First-principles data

We ran HSE06 on EuCuGa3 (I4mm) (remark: not the ground state) and found that its calculated bandgap is 0.00 eV.

We ran r2SCAN on the (010) facet of monoclinic Ga$_2$SSe$_2$ (Cm) (thickness t = 9.4 Å) and found that its valence band maximum below the vacuum level is 5.94 eV.

We ran HSE06 on rhombohedral LiSr$_3$TaO$_6$ (R$\bar{3}$c) and found that its calculated largest E$_g$ near the Fermi energy is 5.400 eV and its calculated energy gap between occupied and unoccupied states is 5.400 eV.

We ran PBEsol on the (110) facet of tetragonal SrZrPd$_2$ (P4/mmm) (thickness t = 7.2 Å) (remark: doubtful) and found that its electronic density of states near the Fermi level (within about 0.2 eV) is 0.664 states/eV per atom.

We ran PBEsol on a neutral Hf vacancy (site 4 of 4) in Hf7ZrN8 (P-1) (32-atom cell) and found that its electronic density of states near the Fermi level (within about 0.4 eV) is 0.255 states/eV per atom.

When triclinic Mo$_7$W$_2$Ir$_3$Pt$_3$Al$_9$ (P1) is calculated with r2SCAN, the volume is 15.1 Å³/atom.

When a neutral lead-site vacancy (V$_\text{Pb}$) (4-fold site) in tetragonal PtPb$_3$Bi (P4$_2$/mnm) (40 atoms per supercell) is calculated with HSE06, the electronic density of states near the Fermi level (within about 0.4 eV) is 0.387 states/eV per atom.

When a titanium-for-gold substitution (Ti$_\text{Au}$) in cubic AuIn$_2$ (Fm$\bar{3}$m) (1 out of 8) is calculated with r2SCAN, the electronic density of states near the Fermi level (within about 0.4 eV) is 0.421 states/eV per atom.

When a neutral cobalt-site vacancy (V$_\text{Co}$) in tetragonal Co$_8$NiB$_2$Si$_4$ (I$\bar{4}$2m) (30-atom simulation cell, with respect to the elemental phases) is calculated with MACE-MPA-0 (machine-learned potential), the defect formation energy is 1.21 eV.

We ran TM on a neutral Se-on-Te antisite in Pt3S2Se2Te2 (C2/m) (27-atom cell, from the pure elements) (remark: doubtful: it includes the strain energy of another functional's geometry) and found that its defect formation energy is -0.07 eV.

We ran PBEsol on Cd substituting for Ga in GaAl3Sb4 (P3m1) (1 in 4) and found that its ΔE$_{sub}$ is 0.61 eV.

When Fr2RbScF6 (Fm-3m) is calculated with DD-r2SCANH, the calculated largest E$_g$ near the Fermi energy is 11.19 eV and the calculated energy gap between occupied and unoccupied states is 11.19 eV.

We ran HSE06 on the (10-11) surface of Ta2Nb2C3 (R-3m) (10.7 Å film) (remark: doubtful: the cells may differ in a second way, such as a distortion that only some of them made, so their differences needn't come from the stated change) and found that its work function is 4.47 eV.

When a neutral nitrogen-site vacancy (V$_\text{N}$) (site 3 of 5) in monoclinic Ga$_4$Al$_2$N$_5$P (Cm) (36 atoms per supercell) is calculated with r2SCAN, the cell spin magnetic moment is 1 μ_B and the maximum atom-resolved spin moment is 0.053 μ_B.

We ran MN15 on monoclinic Lu$_2$GeSiO$_7$ (Cm) and found that its calculated largest E$_g$ near the Fermi energy is 7.404 eV and its calculated energy gap between occupied and unoccupied states is 7.404 eV.

When the (100) facet of tetragonal Zr$_2$Rh$_2$Ag (P4/mbm) (thickness t = 3.7 Å) is calculated with PBEsol, the work function is 4.00 eV.

When monoclinic Ni$_2$Se$_3$S (C2/m) is calculated with r2SCAN+rVV10, the calculated bandgap is 0.00 eV.

When monoclinic Mg$_2$Ga$_2$Al$_3$ (C2/m) is calculated with r2SCAN+D3(BJ), the electronic density of states near the Fermi level (within about 0.2 eV) is 0.263 states/eV per atom.

When tetragonal Y$_4$Ag (I4/mmm) is calculated with PBEsol, the volume is 27.8 Å³/atom.

When a two-dimensional structure of monoclinic HfVSnS$_6$ (Cm) (2-layer slab) is calculated with r2SCAN+D3(BJ), the valence band maximum below the vacuum level is 6.42 eV.

When the (100) surface of CaCu9Cd2 (P4/mbm) (12.4 Å film) is calculated with PBEsol, the calculated bandgap is 0.00 eV.

When a (10$\bar{1}$0)-oriented film of RhPdAs (≈11-Å-thick layer with the outermost Pd substituted by Pt, indices in the ordered crystal's lattice basis) is calculated with HSE06, the work function is 5.05 eV.

We ran GAM on a rhodium-for-selenium substitution (Rh$_\text{Se}$) (site 2 of 2) in γ-indium monoselenide (1 out of 14) and found that its calculated largest E$_g$ near the Fermi energy is 0.772 eV and its calculated energy gap between occupied and unoccupied states is 0.000 eV. Experimentally, undoped InSe (rhombohedral, R3m) has a band gap of 1.32 eV (indirect).

When the (10$\bar{1}$1) facet of hexagonal CaMg$_3$ (P6$_3$/mmc) (thickness t = 15.7 Å) is calculated with PET-OMAD-S (machine-learned potential), the surface energy is 0.66 J/m2.